First-principles data

Within MS1, the point defect Nb_{W}⁰ (next to 4 Nb and 4 W) in cubic NbW₃ in Fm3̄m, No. 225 (supercell size: 32 atoms, chemical potential limit: W-rich) (remark: doubtful: it includes the strain energy of another functional's geometry) is found to have a ΔEf of 0.23 eV.
A neutral Ga vacancy (site 2 of 2) in CdGa2Se2Te2 in P1 (35-atom cell, from the pure elements) was studied in SOGGA (remark: doubtful: it includes the strain energy of another functional's geometry), where its ΔEf equals 2.95 eV.
The point defect V_{In}⁰ in famatinite-type In₀.₂₅Ga₀.₇₅P (32-atom supercell, elemental reference states) was studied in LDA (remark: doubtful: it includes the strain energy of another functional's geometry), where its ΔEf equals 4.23 eV.
Within HSE06, the point defect V_{Ta}⁰ (next to 8 Rh and 4 Ta) in tetragonal Ta₃IrRh₂ in P4/mmm, No. 123 (24-atom supercell, elemental reference states) (remark: doubtful: it includes the strain energy of another functional's geometry) is found to have a ΔEf of 2.19 eV.
The point defect Sn_{Ag}⁰ (site 1 of 6) in tetragonal Ag₁₅InSn₄ in P4/mmm, No. 123 (40-atom supercell, elemental reference states) was studied in MACE-MPA-0 (machine-learned potential), where its ΔEf equals 0.49 eV.
The point defect V_{Zr}⁰ (site 1 of 3) in trigonal ordered Hf₀.₂₅Zr₀.₇₅Sb₀.₅P₀.₅ in P3m1, No. 156 (32-atom supercell, elemental reference states) was studied in r2SCAN, where its ΔEf equals 3.79 eV.
Within PBEsol, a neutral C interstitial in Ti5TaIn4 in P4/mmm (40-atom cell, from the pure elements) is found to have a ΔEf of -2.19 eV.
The point defect V_{N}⁰ (site 2 of 3) in monoclinic Sc₂C₃N₆ in C2/m, No. 12 (33-atom supercell, elemental reference states) was studied in PBEsol, where its ΔEf equals 2.87 eV.